Simulation summary

* ZrCl(OH)2(H2O)3⁺ (aq), octahedral structure, 2S + 1 = 1: B3LYP-D4/C-PCM with 12 explicit outer waters mean bond length from Zr to Cl 2.533 Å, mean bond length from Zr to hydroxide 1.989 Å, mean bond length from Zr to water 2.224 Å, number of hydrogen bonds donated to the outer waters 7, number of hydrogen bonds accepted from the outer waters 4
* [ZrCl(H2O)7]³⁺ dissolved in water, singlet complex with a dodecahedral structure: B3LYP-D4/C-PCM with 12 explicit outer waters mean bond length from Zr to Cl 2.546 Å, mean bond length from Zr to water 2.240 Å, number of hydrogen bonds donated to the outer waters 13, number of hydrogen bonds accepted from the outer waters 0.00